DFT results

PET-MAD-S 1.6+D3(BJ) (machine-learned potential) gives the (100) Sr₂OPo surface (#129) (thickness t = 9.6 Å) a γ_surf of 0.77 J m-2. vdW-DF-cx predicts that the (112̄0) surface plane of strontium zinc oxide (SrZnO₂) (#166) (thickness t = 3.8 Å) has a γ_surf of 0.74 J m-2. PBEsol gives the (100) surface plane of gallium diiodide (GaI₂) (#5) (thickness t = 12.4 Å) a γ_surf of 0.07 J m-2. LDA gives the (112̄0) ordered In₀.₄Ga₀.₆As₀.₂Sb₀.₈ surface (#160) (thickness t = 6.6 Å) (remark: doubtful: it includes the strain energy of another functional's geometry) a γ_surf of 0.64 J m-2.